DFT results

formula & symmetry & system & functional & remark & ΔE$_f$ [eV] & experiment \\
\hline
LiH & Fm-3m & neutral H vacancy, 54-atom cell, Li-rich & r2SCAN meta-GGA & - & 0.58 & - \\
magnesium oxide MgO & R$\bar{3}$m & neutral interstitial O (O$_\text{i}$), (111) biaxial strain ε = -2.4%, 32-atom cell, Mg-rich limit & SevenNet-l3i5 (machine-learned potential) & - & 8.50 & - \\
MgCdSSe & P3m1 & neutral Se-on-S antisite (Se$_\text{S}$), vs. pure elements, 36 atoms/cell & RPBE & doubtful: it includes the strain energy of another functional's geometry & 0.29 & - \\
willemite-II Si$_3$N$_4$ & - & neutral H interstitial (H$_\text{i}$), 28-atom simulation cell, Si-rich chemical potentials & RPBE & doubtful: it includes the strain energy of another functional's geometry & 3.62 & - \\
Li$_2$ClBr & P4/mmm & neutral Cl-on-Br antisite (Cl$_\text{Br}$), vs. pure elements, 32 atoms/cell & DFT (PBE) & - & -0.50 & - \\
Si-III & - & neutral Si vacancy (V$_\text{Si}$), vs. pure elements, 32 atoms/cell & PET-OMat-S (machine-learned potential) & - & 2.00 & Si (diamond, Fd-3m): vacancy formation energy = 3.85 eV \\
NbSi$_5$C$_6$ & P3m1 & neutral vacancy on the C sublattice (V$_\text{C}$) (site 2 of 6), vs. pure elements, 48 atoms/cell & SevenNet-0 (machine-learned potential) & - & 2.67 & - \\
Sn$_3$GeSi$_2$ & P3m1 & neutral Ge-on-Sn antisite (Ge$_\text{Sn}$) (next to 3 Si and 1 Sn), vs. pure elements, 24 atoms/cell & PBE+D3 & doubtful: it includes the strain energy of another functional's geometry & -0.07 & - \\